First-principles data

When an O dangling bond (backed by two Hf) with Cl in place of the O near the interface of amorphous HfO2 on monolayer MoS2 (at a depth of 1.2 Å in amorphous HfO2 from interface 2) is calculated with HSE06+D3(BJ) (remark: one site in one model; shallow levels aren't counted), the stable net charge for a Fermi energy anywhere between the band edges of the MoS2 monolayer is 0.00 e.